Calculated properties

SiO2 on Si(001), model 2, Si dangling bond (backed by three Si, a centre of the Pb family) near the interface, 1.2 Å into the Si from interface 2, total charge 0, reaction: Si-H + H2O → Si-OH + H2
functional: HSE06
remark: one path at one site in one model; a route with other bond changes is lower; not checked against measurements
energy of the transition state relative to the neutral passivated site alone and H2O in the gas: 2.44 eV

silicon dangling bond with two Si neighbors and one O neighbor, near the interface of a HfO2/SiO2 bilayer on Si(001), 0.5 Å into the Si from interface 4, the lower (001) face of Si against SiO2, total charge 0, reaction: Si-H + H2O → Si-OH + H2
functional: RPBE
remark: one path at one site in one model; more than one step, with one saddle converged; not checked against measurements
energy of the transition state relative to the neutral passivated site alone and H2O in the gas: 1.59 eV

Si dangling bond with three Si back-bonds in the near-interface region of Si(001) covered by Al2O3, 0.9 Å into the Si from interface 1, the upper (001) face of Si against Al2O3, total charge 0, reaction: Si-H + H2O → Si-OH + H2
functional: r2SCAN
remark: one path at one site in one model; a route with other bond changes is lower; not checked against measurements
energy of the transition state relative to the neutral passivated site alone and H2O in the gas: 1.71 eV

undercoordinated C atom with three Si neighbours near the interface of 4H-SiC/SiO2 on the polar faces of the 4H-SiC, 0.8 Å into the 4H-SiC from interface 2, the C face, (000-1), of 4H-SiC against SiO2, total charge 0, reaction: C-F + H2O → C-OH + HF
functional: r2SCAN+rVV10
remark: one path at one site in one model; an end point may not be fully relaxed; not checked against measurements
energy of the transition state relative to the neutral passivated site alone and H2O in the gas: 3.35 eV
energy of the final state relative to the neutral passivated site alone and H2O in the gas: -0.46 eV

As dangling bond (backed by one Al, one Ga and one In) near the interface of Al2O3 on As-terminated In0.5Ga0.5As(001), 1.0 Å into the In0.5Ga0.5As from interface 2, the lower As-terminated (001) face of In0.5Ga0.5As against Al2O3, total charge 0, reaction: As-H + H2O → As-OH + H2
functional: HSE06
remark: one path at one site in one model; an end point may not be fully relaxed; more than one step, with one saddle converged; not checked against measurements
energy of the transition state relative to the neutral passivated site alone and H2O in the gas: 1.24 eV